Calculated properties

Zn₆Sb₃AsO₁₂ (Pc, #7) by HSE (remark: doubtful: it includes the strain energy of another functional's geometry) -> ΔH_mix relative to Zn₃As₂O₆ (P21/c) and Zn₃Sb₂O₆ (P21/c) -0.548 meV atom⁻¹